Mn1 O4 Ti1 (P2/c), neutral Mn-on-Ti antisite defect (Mn_Ti), 24-atom supercell, elemental reference states by r2SCAN+rVV10 (remark: not the ground state) => ΔEf 4.0 eV
Al3 Ge2 Mg3 Zn1 (P31m), neutral Zn-on-Al antisite defect (Zn_Al), 27-atom supercell, elemental reference states by LDA (remark: doubtful: it includes the strain energy of another functional's geometry) => ΔEf 0.0 eV